Calculated properties

M06-SX predicts that BaPtAl₆ (P4/mmm) has a density of states within about 0.4 eV of the Fermi energy of 0.226 states/eV per atom. r2SCAN+SOC predicts that Sn substituting for Al in Nb2AlC MAX phase (P63/mmc) (1 in 8) has a density of states within about 0.4 eV of the Fermi energy of 0.351 states/eV per atom. hybrid DFT (HSE06) gives a neutral Mg vacancy (site 2 of 4) in Mg₈YZn₄ (C2/m) (52-atom simulation cell) a density of states within about 0.4 eV of the Fermi energy of 0.295 states/eV per atom. DFT (LDA) predicts that a C-for-N substitution in Zr₅Al₃N (P6₃/mcm) (1/4 substitution) has a density of states within about 0.4 eV of the Fermi energy of 0.737 states/eV per atom. optB88-vdW gives CuAgIn2Sn2Se8 (Imm2) a density of states within about 0.4 eV of the Fermi energy of 0.346 states/eV per atom. DFT (r2SCAN) gives a S-for-O substitution in Ru₄Cu₃O₁₂ (Im3̄) (1/24 substitution) a density of states within about 0.4 eV of the Fermi energy of 0.657 states/eV per atom. rev-vdW-DF2 gives Ca₂Rh₃NiGa₄ (P4̄m2) a density of states within about 0.4 eV of the Fermi energy of 0.408 states/eV per atom. DFT (PBEsol) predicts that La2FeZnO6 (R-3) has a density of states within about 0.4 eV of the Fermi energy of 0.381 states/eV per atom, a spin polarisation of the electronic states near the Fermi level of -97.18 % and a maximum atom-resolved spin moment of 1.639 Bohr magnetons.